First-principles data

According to DFT (r2SCAN), an O atom (bonded to 2 In, 1 Ga and 1 Zn; 2.77 Å from the defect) at an O vacancy holding one H (charge -1; as H on metal; the missing O was bonded to 1 In, 1 Ga and 2 Zn; nearest metals Zn at 1.6 Å, In at 2.0 Å, In at 2.2 Å, Zn at 2.3 Å and Ga at 3.0 Å) in amorphous oxide with a metal composition of In:Ga:Zn = 4:2:3 (remark: such values missed their lab check; a learned potential made the glass; it may ionize in a larger cell; metals trap two of the electrons, and in HSE06 such forms are almost never as stable as charge +1) has a quadrupole coupling C_Q of ¹⁷O of 1.90 MHz and a field-gradient asymmetry η of 0.63. According to LAK on r²SCAN geometries, an O atom (bonded to 1 In, 1 Ga and 2 Zn; 3.17 Å from the defect) at an O vacancy (charge 0; the missing O was bonded to 2 In, 1 Ga and 1 Zn; nearest metals Zn at 1.5 Å, Ga at 1.6 Å, In at 2.3 Å, In at 2.6 Å and Zn at 3.8 Å) in amorphous InGaZnO4 of low density (5.53 g/cm³) (remark: such values missed their lab check; a learned potential made the glass) has a quadrupole coupling C_Q of ¹⁷O of -3.93 MHz. According to DFT (r2SCAN), an O atom (bonded to 1 In and 3 Zn at 1.96 to 2.12 Å) in amorphous In-Zn oxide (In:Zn = 1:3) (defect-free, quenched sample 1) (remark: such values missed their lab check; a learned potential made the glass) has a quadrupole coupling C_Q of ¹⁷O of 1.23 MHz and a field-gradient asymmetry η of 0.34. According to DFT (r2SCAN), an O atom (bonded to 3 In; 2.87 Å from the defect) at interstitial H (charge -1; as H on metal; nearest metals In at 1.9 Å, In at 2.2 Å, In at 2.5 Å, In at 3.4 Å and In at 3.6 Å) in amorphous oxide with a metal composition of In:Ga:Zn = 10:1:1 (remark: such values missed their lab check; a learned potential made the glass; usually not the lowest form at this charge; includes a lasting rearrangement of the glass) has a quadrupole coupling C_Q of ¹⁷O of 5.68 MHz and a field-gradient asymmetry η of 0.37.